monoclinic IrPtNi2Si4 in No. 6, substitutional germanium impurity at the silicon site (next to 2 Ir, 3 Ni and 1 Pt), 12.5% Ge substitution | PBEsol | lattice constant a 5.258 Å | unit cell dimension b 3.458 Å | length of lattice vector c 5.914 Å | mean dopant–neighbour distance over the 6 closest atoms 2.454 Å | lattice volume change on a per-atom basis 1.200 %
PtNiAl3 in P3m1, (11-20) surface, 8.3 Å film | PBE | mean density of states in a window of roughly ±0.2 eV centred on EF 0.348 states/eV per atom